Within GGA-PBEsol, intermetallic Cr$_2$Tl [No. 139] is found to have a θ$_D$^el of 335.0 K.
Within GGA-PBEsol, Rb4BeAs2 [R-3m] is found to have a θ$_D$^el of 148.0 K.
Within PET-OMAD-S (machine-learned potential), AgGaO2 [C2/m] is found to have a θ$_D$^el of 367.6 K.
ordered In$_{0.4}$Ga$_{0.4}$Al$_{0.2}$As [No. 44] was studied in GGA-PBEsol, where its θ$_D$^el equals 294.1 K.